r2SCAN+rVV10 gives the etch step (*Si)GeBr3 + Br2(g) → *SiBr + GeBr4(g) (Br2 breaking the last Ge-Si back bond) on (111) surface of silicon with every outermost atom terminated by a single hydrogen atom (A_cell = 1.15 nm²) (remark: its k-points omit Γ, so the gap may be too wide) a vacuum-aligned HOMO level of the starting slab of -5.66 eV, an E_LUMO − E_vac of the slab before reaction of -4.23 eV, a slab HOMO energy vs. vacuum after reaction, with any gas-phase product removed of -5.25 eV and a slab LUMO energy vs. vacuum after reaction, with any gas-phase product removed of -3.82 eV. r2SCAN+rVV10 on r2SCAN geometries gives one impact of a neutral 5 eV F atom on pristine amorphous InGaZnO4 surface (θ = 0°, aim point 0.1 Å from the topmost In atom, impact parameters 1.69 Å to O at the top and 0.10 Å to In at 1.2 Å below the top, T = 0 K, at peak force on the projectile) (remark: not checked against measurements; one trajectory, not a mean; a learned potential made the glass) a P.E. w.r.t. the resting slab and a non-interacting projectile of 3.44 eV. G0W0@ωB97X-D3(BJ)//ωB97X-D3(BJ) predicts that gaseous W(CO)4(SMe2) (name: tetracarbonyl(dimethyl sulfide)tungsten) (remark: not checked against measurements) has an ionization energy of occupied level 7, counted from the highest, degenerate levels grouped of 13.8 eV, an ionization energy of occupied level 8, counted from the highest, degenerate levels grouped of 13.9 eV, an ionization energy of occupied level 9, counted from the highest, degenerate levels grouped of 14.2 eV, an ionization energy of occupied level 10, counted from the highest, degenerate levels grouped of 14.6 eV, an ionization energy of occupied level 11, counted from the highest, degenerate levels grouped of 15.2 eV and an ionization energy of occupied level 12, counted from the highest, degenerate levels grouped of 15.3 eV. rev-vdW-DF2 gives the reaction CH2C(CH2)NC* → CH2CCH2* + CN* on Ni-terminated δ-Ni2Si(100) (axes b < a < c) precovered with 7.6 Si per nm² (slab cell with a surface area of 1.05 nm²) (remark: this method missed its lab check on clean surfaces' barriers; the barrier may be too high, as the path starts above the reactants' lowest state) an activation barrier relative to the adsorbed reactant of 1.34 eV, an E_a,rev (from separately adsorbed products) of 1.17 eV and a difference in gas-referenced transition-state energy between the covered and clean surfaces (covered − clean) of 0.25 eV. r²SCAN gives Nb_Mg-doped MgZnO2 (Pmc21) at 6.25% site fraction, 1.3×10²¹ Nb/cm³ (ordered alloy phase, periodic dopants in the neutral charge state, undoped r2SCAN lattice vectors, spin-orbit effects omitted) (remark: not checked against measurements) an E_F − E_C (undoped host with the same number of electrons in jellium) of 1.101 eV. HSE gives lanthanum incorporated on the zirconium sublattice adjacent to aluminum incorporated on the zirconium sublattice in HfZrO4 (#7) (polar orthorhombic phase, Hf and Zr in alternate (001) planes, charge -1, spin 1/2, about C1 symmetry, nucleus: Al with 4 O at 1.82 to 1.87 Å, part of the defect, 2.82 Å from the atom with the most spin) (remark: this charge is never the stable one) a ²⁷Al quadrupolar coupling constant of -9.01 MHz, a quadrupole asymmetry parameter of 0.83, a Voronoi atomic spin population ρ of -0.006 electrons, a s-projected spin magnetization within the atom's PAW sphere of -0.001 electrons, a p contribution to the site's PAW-sphere spin magnetisation of -0.003 electrons and a d-orbital spin population in the atom's PAW sphere of -0.001 electrons. r2SCAN+rVV10//rev-vdW-DF2 gives the surface step H2* → 2 H* over mixed Al/Ir-terminated IrAl(110) carrying 11.7 H per nm² (slab cell with a surface area of 1.02 nm²) (remark: the same calculation in rev-vdW-DF2 missed its lab check on clean surfaces' barriers) an activation barrier relative to the adsorbed reactant of 0.93 eV, an E_a,rev (from separately adsorbed products) of 2.26 eV and an apparent activation energy relative to the gas-phase reactant of 0.87 eV. PBEsol ΔSCF on r2SCAN+rVV10 geometries predicts that an O atom (bonded to 6 Ti of the surface) of reacted Mo(CO)6 (split into C4MoO4 (on Ti), C (on Ti), O (on Ti) and CO (on Ti)) on bare Ti(0001) (coverage 0.84 per nm²) (remark: not checked against measurements; other products may be lower) has an O 1s XPS chemical shift (work function of the adsorbate-free surface added) from O bound to C in gas-phase molybdenum hexacarbonyl of -3.24 eV. HSE06 ΔSCF on r2SCAN+rVV10 geometries predicts that an O atom (in C6O5W; bonded to C, and to Ga of the surface; O-C 1.27 Å, O-surface Ga 2.03 Å) of reacted W(CO)6 (split into C6O5W (on Ga and N) and O (on Ga)) on GaN(10-10) (clean surface) (adsorption density 1.01 nm⁻²) (remark: its lab check passed, but had no case like this; other products may be lower) has an E_B(O 1s) (adsorbate-free surface E_vac = 0, calibrated to one experimental line) of 536.65 eV. r2SCAN+rVV10 gives bare SrO-terminated tetragonal SrTiO3(001) after adsorption of 7.4 HF per nm² (1.21 nm² slab cell) (remark: a rebuilt layer, which a real surface needn't reach; from a provisional projection) a mean ICOHP of the intact back bonds to Sr, Ti before the modification (surface O bonded to 1 H of the added atoms) of -2.00 eV and a mean ICOHP of the intact back bonds to Sr, Ti after the modification (surface O bonded to 1 H of the added atoms) of -1.40 eV. HSE06 ΔSCF predicts that a C atom (bonded to 1 O at 1.56 Å and 3 Si at 1.85 to 1.96 Å; 3.0 Å from the defect's centre; 0.7 Å into the 4H-SiC from the interface) at a C vacancy (charge +2; 2.2 Å into the 4H-SiC from the interface) in a stack of SiO2/4H-SiC(11-20) (remark: atoms' shifts narrowly missed their lab check; one small model of the interface; atoms move off their sites) has a ΔE_B(C 1s) relative to the same atom in the defect-free system of 1.50 eV. PBE0-D3(BJ) on r2SCAN+rVV10 geometries predicts that the reaction Hf-O + HCl → Hf-Cl + H-O of one molecule with one Hf-O bond in non-crystalline HfAl2O5 (one 2.3 Å bond, chosen for its low-lying saddle point, between the attacked Hf (bonded to 7 O) and the leaving O (bonded to 2 Al and 1 Hf, at 99° and 128° to the bond)) (remark: a learned potential made the glass; the molecule falls apart with no barrier; the attacked bond doesn't fully break) has a calculated product-state energy gap of the cell at the Gamma point of 6.43 eV. r²SCAN predicts that an oxygen self-interstitial adjacent to molybdenum incorporated on the indium sublattice in cubic In2O3 (charge +1, C1 symmetry, local vibrational mode: the 4th highest of 6, mostly of atoms other than the defect's O) (remark: its lab check passed, but had no case like this) has a ν_harm(¹⁸O) − ν_harm(¹⁶O) for isotopic substitution of the defect O of -3.0 1/cm. r2SCAN molecular dynamics predicts that one impact of a neutral 25 eV Ne atom on clean Mo(110) (θ = 0° from the surface normal, impact parameter b = 0.87 Å (Mo, top layer) and 0.84 Å (Mo, depth 2.1 Å), T_slab = 0 K, depth = 0 at the topmost host atom, negative above) (remark: one trajectory, not a mean) has a depth of the projectile at t = 33.5 fs of -1.02 Å, a depth of the projectile at t = 45.8 fs of -1.93 Å, a depth of the projectile at t = 51.4 fs of -2.42 Å, a depth of the projectile at t = 57 fs of -2.93 Å and a depth of the projectile at t = 68.1 fs of -3.94 Å. harmonic transition-state theory on RPBE//rev-vdW-DF2 gives the reaction Ru(acac)(CO)* → Ru(acac)* + CO* on Al/Ru-terminated RuAl(110) (acac: acetylacetonate) a log10 of the forward rate constant in s⁻¹ at 200 °C of 9.1, a log10 of the forward rate constant in s⁻¹ at 300 °C of 9.9, a log10 of the forward rate constant in s⁻¹ at 400 °C of 10.5 and a log10(k_rev/s⁻¹) at 300 °C, per site at unit coverages of 6.1. RPBE//rev-vdW-DF2 gives SiH3CH3* dissociation into SiH2CH3* and H* on the Si-terminated (112) surface of tetragonal WSi2 with 18.5 preadsorbed W atoms per nm² (slab cell with a surface area of 1.24 nm²) (remark: not checked against measurements; an adsorbed state may be short-lived; it may split as it lands; the layer is metastable) a surface reaction energy ΔE, each adsorbate in its own cell of -1.08 eV.